crystal  system  functional  remark  result
aqueous cleavage of the Si-N bond of Si(OH)3-NHSiH3 (a cluster model of silicon nitride) by H2O2 (keeping its O-O bond)  3 additional explicit water molecules, 1 M etchant, associative mechanism  PBE0-D3(BJ)/SMD//B3LYP-D4  this method missed its lab check; ωB97M-V's Si-N barriers are far below those from measured etch rates  Gibbs energy barrier at 25 °C (largest rise from the reactants or any minimum reached first) 84.2 kJ/mol; log10 of the Eyring rate per bond in s⁻¹ (25 °C, 1 mol/L of etchant) -2.0
Si-Si bond cleavage in Si(SiH3)2F-SiH3 (a cluster model of silicon) by OH⁻ in aqueous solution  1 M etchant, 3 more waters treated explicitly, associative channel, distinct from the lowest-lying path found  DLPNO-CCSD(T)/CBS//B3LYP-D4 plus ωB97M-V/SMD solvation  this method missed its lab check  Gibbs energy barrier at 25 °C (largest rise from the reactants or any minimum reached first) 26.9 kJ/mol
B–O bond cleavage in B(OH)2-OB(OH)2 (a cluster model of B2O3) by HF together with H3O⁺ in aqueous solution  extra explicit H2O: 3, etchant: 1 mol/L, preassociated, mechanism: associative, path: alternative to lowest found  ωB97M-V/SMD//B3LYP-D4  this method missed its lab check  Gibbs energy barrier at 25 °C (largest rise from the reactants or any minimum reached first) 50.6 kJ/mol
H3O⁺-mediated Si–C bond hydrolysis in Si(OH)2F–CH3 (low-k SiCOH cluster model) in aqueous solution  3 additional explicit water molecules, 1 M etchant, associative mechanism  r2SCAN-D4/SMD//B3LYP-D4  this method missed its lab check; probably too high, as the hydronium must stay beside the bond  Gibbs energy barrier at 25 °C (largest rise from the reactants or any minimum reached first) 175.6 kJ/mol; log10 of the Eyring rate per bond in s⁻¹ (25 °C, 1 mol/L of etchant) -18.0
aqueous cleavage of the Si-C bond of Si(OH)3-CH2OH (a cluster model of a low-k film, as made or after a plasma) by acid hydrolysis with H3O⁺  1 M etchant, 3 more waters treated explicitly, associative channel, distinct from the lowest-lying path found  r2SCAN-D4/SMD//B3LYP-D4  this method missed its lab check; probably too high, as the hydronium must stay beside the bond  Gibbs energy barrier at 25 °C (largest rise from the reactants or any minimum reached first) 186.8 kJ/mol
the aqueous cleavage of the Si-O bond of Si(CH3)3-OSi(OH)3 (a cluster model of a silylated oxide or low-k film) by water  3 further explicit waters, in pure water, direct path with no adduct  DLPNO-CCSD(T)/CBS//B3LYP-D4 plus ωB97M-V/SMD solvation  this method missed its lab check  Gibbs energy barrier at 25 °C (largest rise from the reactants or any minimum reached first) 156.4 kJ/mol; log10 of the Eyring rate per bond in s⁻¹ (25 °C, in pure water) -14.6
aqueous oxidation of the Si-Si bond of Si(OH)-Si at a corner of a ten-atom cage cut from silicon and capped with H, as on a (111) face (a cluster model of silicon) by peracetic acid  explicit solvation by 3 extra waters, 1 molar etchant, oxidation in more than one elementary step  LC-ωPBE-D3(BJ)/SMD//B3LYP-D4  this method missed its lab check  Gibbs energy barrier at 25 °C (largest rise from the reactants or any minimum reached first) 110.2 kJ/mol; log10 of the Eyring rate per bond in s⁻¹ (25 °C, 1 mol/L of etchant) -6.5
water-induced Ge–O bond scission in aqueous Ge(OH)3-OGeH3 (a molecular model of GeO2)  pure water, 3 explicit water molecules added, associative alternative to the lowest pathway identified  r2SCAN-D4/SMD//B3LYP-D4  this method missed its lab check  Gibbs energy barrier at 25 °C (largest rise from the reactants or any minimum reached first) 48.2 kJ/mol
the aqueous cleavage of the Si-O bond of SiF3-OSi(OH)F2 (a cluster model of SiO2) by water  3 further explicit waters, in pure water, an alternative to the lowest path found, associative path  ωB97M-V/SMD//B3LYP-D4  this method missed its lab check; rough, as a constrained structure stands in for a saddle  Gibbs energy barrier at 25 °C (largest rise from the reactants or any minimum reached first) 28.3 kJ/mol
the aqueous cleavage of the Ge-Si bond of Ge(OH)2F-SiH3 (a cluster model of SiGe) by F⁻  3 further explicit waters, etchant at 1 mol/L, an alternative to the lowest path found, associative path  ωB97M-V/SMD//B3LYP-D4  this method missed its lab check; ωB97M-V's barriers for Ge and SiGe are far above those from measured etch rates  Gibbs energy barrier at 25 °C (largest rise from the reactants or any minimum reached first) 160.6 kJ/mol
HF-aided breaking of the Si-Si bond by H2O under aqueous conditions in silicon modeled as the cluster SiH(SiH3)2-SiH3  extra explicit H2O: 3, etchant: 1 mol/L, pathway: direct, no adduct  ωB97M-V/SMD//B3LYP-D4  this method missed its lab check  Gibbs energy barrier at 25 °C (largest rise from the reactants or any minimum reached first) 153.6 kJ/mol; log10 of the Eyring rate per bond in s⁻¹ (25 °C, 1 mol/L of etchant) -14.1; log10 of the second-order Eyring rate constant per bond in L mol⁻¹ s⁻¹ (25 °C, dilute limit) -14.1
H3PO4-assisted hydrolysis of the Si–N bond in the silicon nitride cluster model Si(OH)3-NH2 in aqueous solution  3 additional explicit water molecules, 1 M etchant, associative mechanism  ωB97M-V/SMD//B3LYP-D4  this method missed its lab check; ωB97M-V's Si-N barriers are far below those from measured etch rates  Gibbs energy barrier at 25 °C (largest rise from the reactants or any minimum reached first, even off the path) 49.9 kJ/mol; log10 of the Eyring rate per bond in s⁻¹ (25 °C, 1 mol/L of etchant) 4.0; log10 of the second-order Eyring rate constant per bond in L mol⁻¹ s⁻¹ (25 °C, dilute limit) 9.1
HF-assisted hydrolysis of the B–F bond of [B(OH)3-F]⁻ in aqueous solution  3 further explicit waters, etchant at 1 mol/L, an alternative to the lowest path found, dissociative path  ωB97M-V/SMD//B3LYP-D4  this method missed its lab check  Gibbs energy barrier at 25 °C (largest rise from the reactants or any minimum reached first) 34.8 kJ/mol
Si–O bond cleavage in Si(OH)3-OSi(OH)3 (a cluster model of SiO2) by OH⁻ in aqueous solution  1 M etchant, 3 more waters treated explicitly, associative channel, distinct from the lowest-lying path found  LC-ωPBE-D3(BJ)/SMD//B3LYP-D4  this method missed its lab check  Gibbs energy barrier at 25 °C (largest rise from the reactants or any minimum reached first) 58.2 kJ/mol
aqueous cleavage of the Hf-O bond of Hf(OH)3-OAl(OH)2(H2O) (a cluster model of doped or mixed HfO2) by HF  3 additional explicit H₂O, etchant at 1 mol L⁻¹, path starting with binding of the new group at the metal center  r2SCAN-D4/SMD//B3LYP-D4  this method missed its lab check; the metal has fewer neighbors than in many solids, so may react far more easily than its film; the metal may hold too few waters; ωB97M-V's barriers on metals are below measured ones; forms with a further bridge, which can be much lower, were left out  Gibbs energy barrier at 25 °C (largest rise from the reactants or any minimum reached first) 46.7 kJ/mol; log10 of the Eyring rate per bond in s⁻¹ (25 °C, 1 mol/L of etchant) 4.6
aqueous cleavage of the Ge-Si bond of Ge(OSiH3)3-SiH3 (a cluster model of SiGe under its native oxide) by F⁻  3 additional explicit water molecules, 1 M etchant, associative mechanism  r2SCAN-D4/SMD//B3LYP-D4  this method missed its lab check; B3LYP-D4 and ωB97M-V disagree, so the saddle may be misplaced; ωB97M-V's barriers for Ge and SiGe are far above those from measured etch rates  Gibbs energy barrier at 25 °C (largest rise from the reactants or any minimum reached first) 146.3 kJ/mol; log10 of the Eyring rate per bond in s⁻¹ (25 °C, 1 mol/L of etchant) -12.8